Formula	Case	Functional	Remark	Length of the shortest silicon–oxygen bond [Å]	Si-O bond length (max) [Å]	d(Si–F_ads) [Å]
α-cristobalite SiO2 (101) with silanol number αOH = 4.9 nm⁻² (single silanols)	surface Si atom (bonded to 3 O, and to F of the adsorbate; 1.8 Å below the adsorbate-free surface's top heavy atom) beside reacted ClF3 (split into ClF2HO (with OH from the slab, with no bond to the surface) and F (on Si)), 0.61 nm⁻² coverage	r2SCAN+rVV10	other products may be lower	1.60	1.61	1.58